Simulation summary

At the r2SCAN+U level, Tl$_{2}$PuI$_{4}$Br$_{2}$ [P$\bar{1}$] shows an E$_{form}$ of -1.1 eV atom⁻¹.

At the DFT-r2SCAN level, MgFe6Al6 [Immm] shows an E$_{form}$ of -0.2 eV atom⁻¹.

According to DFT-r2SCAN, Y$_{6}$MgPd$_{2}$ [Immm] has an E$_{form}$ of -0.4 eV atom⁻¹.

According to DFT-r2SCAN, La$_{2}$PdSi [P2$_{1}$/m] has an E$_{form}$ of -0.8 eV atom⁻¹.